DFT (r2SCAN) run on LiSc2O3 (C2/m) finished: bulk modulus = 151 GPa
r²SCAN+rVV10 run on ordered Sr0.5Ca0.5P (P-62m) finished: bulk modulus = 54 GPa
DFT (r2SCAN) run on Mn2Fe3Ga3 (C2/m) finished: bulk modulus = 106 GPa
DFT (r2SCAN) run on MgK6Cl8 (Fm-3m) finished: bulk modulus = 18 GPa